Simulation summary

| compound | space group | system | theory | remark | defect formation enthalpy with the Fermi energy at midgap [eV] |
|---|---|---|---|---|---|
| SrCu₂GeSe₄ | Ama2 | Sb atom occupying a Ge lattice site, under the most favorable growth conditions for the defect | r2SCAN with HSE06 band edges | - | 1.22 |
| SrCa₃O₄ | Pm3̄m | Fe atom occupying a Ca lattice site, under the most favorable growth conditions for the defect | r2SCAN with HSE06 band edges | - | 1.51 |
| Na₈GeAs₄ | Fd3̄m | Sb atom occupying a Ge lattice site, under the most favorable growth conditions for the defect | r2SCAN with HSE06 band edges | further charges may be stable | 0.20 |
| Y₂(CN₂)₃ | R3̄c | Zr atom occupying an Y lattice site, host decomposition products as atomic reservoirs | r2SCAN with HSE06 band edges | - | 1.40 |